Simulation summary

When tetragonal Be$_2$P$_4$SiSn (space group I-4, tetragonal) is calculated with r2SCAN, the V/N is 18 Å3/atom.
When Fe3Al2Ge (space group P63/mmc) (double counting: fixed, kelvin: 600) is calculated with r2SCAN+DMFT at 600 K with a fixed double counting, the magnetic-ion share of the DMFT DOS at the gap edge where that share is smaller (0 if gapless or if a wide band sets the gap) is 0.00 %.
When monoclinic AlNbO4 (space group C2/m) is calculated with r2SCAN+rVV10, the formation energy per atom is -3.1 eV/atom.
We ran r2SCAN on Ti3Co2Ga3 (space group P-4m2) and found that its formation energy per atom is -0.4 eV/atom.
We ran r2SCAN on the rhombohedral Ba$_3$O$_8$Tc$_2$(10-11) surface (space group R-3m, rhombohedral) and found that its surface energy per unit area is 0.6 J/m2.
When tetragonal Au$_3$GeK (space group P4/nmm, tetragonal) is calculated with r2SCAN, the calculated density is 10.26 g/cm³, the energy relative to the most stable decomposition products is 4 meV/atom, the energy of cohesion is 3.26 eV/atom and the density of states at the Fermi level is 0.21 per eV per atom.
When monoclinic GaIr$_3$La$_6$ (space group P2$_1$/m, monoclinic) is calculated with r2SCAN, the V/N is 30 Å3/atom.
We ran HSE06 on trigonal CaCdSSe (space group P3m1, trigonal) and found that its B (HSE06) is 37 GPa, its modulus of rigidity from HSE06 is 12 GPa and its Young's modulus E from the HSE06 hybrid functional is 32 GPa.
When orthorhombic S$_2$TlY$_4$ (space group Cmcm, orthorhombic) is calculated with r2SCAN+rVV10, the rigidity modulus is 41 GPa and the elastic modulus is 104 GPa.
We ran r2SCAN on cubic Cu$_6$O$_8$Sc (space group Fm-3m, cubic) and found that its formation energy per atom is -1.2 eV/atom.
When monoclinic Bi$_3$S$_2$Se$_2$ (space group C2/m, monoclinic) is calculated with r2SCAN+rVV10, the magnetic moment per atom is 0.0 μB/atom.
When monoclinic BiSe$_2$ (space group C2/m, monoclinic) is calculated with rev-vdW-DF2, the magnetic moment per atom is 0.0 μB/atom.